DFT results

| formula | space group | case | functional | remark | result |
|---|---|---|---|---|---|
| ZnInGaO4 | R3m | Sn on In's site, ordered model, charge +1, no free-carrier scattering, 1e20 defects/cm³, 300 K, relaxation-time approximation | HSE06 (partly with r²SCAN force constants) + T-matrix and Boltzmann transport | the same calculation in r2SCAN missed its lab check on dopants that give free carriers; the defect's scattering is probably a little low; the real, disordered material conducts heat much less well | frequency below which phonons contribute 50% of κL 1.8 THz; phonon MFP at 50% thermal conductivity accumulation 180 nm |
| Ru_n cluster (n = 2) on Si(100)-(2×1) precovered with one NH2 + H pair per dimer, all NH2 on a single side of the dimer row | - | lowest energy found, reactions with the surface allowed | GGA-PBEsol | the same calculation in r2SCAN+rVV10 missed its lab check; an atom lies within the surface; it reacts with the surface, and a lower structure may well be missing | formation energy per atom relative to the bulk metal 1.41 eV; binding energy per atom relative to free atoms (positive = bound) 6.36 eV |
| MnP-type rhodium silicide | - | - | RPBE | not checked against measurements | electron-phonon coupling parameter 0.312; transport electron-phonon coupling constant λtr along a 0.363; transport e-ph coupling strength in the b direction, λtr,b 0.297; transport EPC constant λtr (c axis) 0.351; logarithmically averaged phonon energy ħω_log 14.3 meV |
| NiLaBN | P4/nmm | r2SCAN-optimized geometry | r²SCAN + Boltzmann transport with a constant mean free path | not checked against measurements | Δρ⊥/ρ0 (orbital, averaged over three axes, Bλ = 100 T·nm) 1.5 %; Δρ⊥/ρ0 (orbital, averaged over three axes, Bλ = 1000 T·nm) 35 %; relative resistivity change from orbital motion in a longitudinal magnetic field, averaged over three axes at Bℓ = 100 T nm 0.68 %; relative resistivity change from orbital motion in a longitudinal magnetic field, averaged over three axes at Bℓ = 1000 T nm 14 % |